| compound | space group | case | theory | result | observed |
|---|---|---|---|---|---|
| BiO4Sc | Cmmm | -0.5% biaxial strain in the (010) plane | DFT-PBEsol | strong-absorption onset (α = 10 μm⁻¹) 2.253 eV; optical reflectance for 589 nm light 21.09 %; refractive index n (λ = 589 nm) 2.621; extinction coefficient at 589 nm 0.418; refractive index n (λ = 193 nm) 2.218; extinction coefficient at 193 nm 1.420 | - |
| SbSc2Te | R-3m | - | DFT-PBEsol | bulk modulus B_0 70 GPa | - |
| Zr3Se | Cmcm | on the lattice of Ti3Se | hybrid DFT (HSE06) | density of states within about 0.2 eV of the Fermi energy 0.392 states/eV per atom | - |
| gallium(III) oxide (Ga2O3) | Pnma | - | DD-RSH-CAM | calculated energy band gap 5.23 eV | Ga2O3 (C2/m): band gap = 4.85 eV (300 K) |
| InNbS3 | P21/m | -1% biaxial strain in the (100) plane | r2SCAN+D3(BJ) | a-axis length 7.728 angstrom; lattice parameter b 3.319 angstrom; length of lattice vector c 8.021 angstrom; ρ_calc 5.234 g/cc; average distance from each atom to its closest neighbor 2.610 angstrom; shortest bond length from Nb to its first coordination sphere 2.524 angstrom | - |
| magnesium boron nitride (Mg3BN3) | P4/mmm | +2% biaxial strain in the (001) plane | DFT (r2SCAN) | strong-absorption onset (α = 10 μm⁻¹) 3.771 eV; optical reflectance for 589 nm light 14.32 %; refractive index n (λ = 589 nm) 2.205; extinction coefficient at 589 nm 0.148; refractive index n (λ = 193 nm) 2.314; extinction coefficient at 193 nm 0.859 | - |
| Co4PtRh3 | R3m | - | MACE-MPA-0 (machine-learned potential) | lowest q = 0 optical phonon frequency ν_opt (minus sign if imaginary) 45.51 cm-1 | - |
| Fe3IrSc11 | Fm-3m | - | DFT-PBE | largest on-site spin moment 0.000 Bohr magnetons | - |